Computed values

At the DFT-HSE06 level, a pair made of substitutional Mg on the Si site and a C-on-Si antisite in 4H-silicon carbide (4H polytype, charge +1, spin 3/2, on the hexagonal site of Si and the quasi-cubic site of Si, about Cs symmetry, nucleus: C with 3 Si at 1.85 to 1.87 Å, with the most spin) shows an A$_{iso}$(¹³C) of 36.4 MHz, a b(¹³C) (where A∥ = a + 2b) of 19.9 MHz, a Voronoi atomic spin population ρ of 0.729 electrons, an atomic s spin population ρ$_s$ (PAW sphere) of 0.028 electrons and a p-orbital spin population in the atom's PAW sphere of 0.368 electrons.
According to DFT-HSE06, Os on C's site in C (Fd-3m) (charge -1, spin 1/2, about C3v symmetry, nucleus: C with 4 C at 1.50 to 1.56 Å and 1 Os at 2.49 Å, 2.49 Å from the atom with the most spin, mean of 3 alike) has an A$_{iso}$(¹³C) of -10.7 MHz, a b(¹³C) (where A∥ = a + 2b) of -0.69 MHz, a Voronoi atomic spin population ρ of 0.010 electrons, an atomic s spin population ρ$_s$ (PAW sphere) of -0.002 electrons and a p-orbital spin population in the atom's PAW sphere of -0.005 electrons.